Calculated properties

LaMnPN in P4/nmm, No. 129
functional: r2SCAN meta-GGA
width of the hyperbolic range of photon energy: 0.00 eV
chroma C*: 3
lightness L*: 67
redness a*: -3
yellowness b*: 2
least plasma energy over polarisations: 2.13 eV

thallium hexafluoroarsenate (TlAsF6) in R-3, No. 148, (21-31) face
functional: r²SCAN+rVV10
surface energy: 0.26 J/m2

Tc3Fe13 (010) in Amm2, No. 38
functional: r2SCAN meta-GGA
surface energy: 2.58 J/m2

Cu2MgSiSe2S2 in C2, No. 5
functional: r2SCAN meta-GGA
electronic permittivity: 6.59
lowest optical vibration at Γ: 73 cm⁻¹
highest vibration at Γ, with the longitudinal shift: 514 cm⁻¹
polar coupling factor 1/ε∞ − 1/ε0: 0.0376

ordered Ti2Ga2.5Al0.5 in P4/m, No. 83, spin-orbit: if heavy
functional: r2SCAN meta-GGA
phonon-limited resistivity at 300 K along the best direction: 22.70 μΩ cm
ratio of the highest to the lowest resistivity by direction: 1.79
phonon-limited resistivity at 77 K by Ziman's formula in r2SCAN, with any correction for spin-orbit coupling: 2.97 μΩ cm
rise of the phonon-limited resistivity with temperature at 300 K in r2SCAN, with any correction for spin-orbit coupling: 0.385 % per K
Drude lifetime of the electrons at 300 K in r2SCAN, with any correction for spin-orbit coupling: 13.5 fs
plasma energy in r2SCAN, with any correction for spin-orbit coupling: 3.69 eV

Zn2PBr in I-42d, No. 122
functional: phonons at Γ and the response to a field (r²SCAN)
static permittivity, as AMSET was given it: 12.8
polar phonon's effective energy: 17 meV

LaBiO2I2 in P4mm, No. 99
functional: r2SCAN meta-GGA
formation energy: -2.04 eV/atom

Mg2OSe in Pmmn, No. 59
functional: r2SCAN meta-GGA
lattice thermal conductivity in its best direction at 300 K by the Boltzmann equation in r2SCAN: 11.10 W/(m K)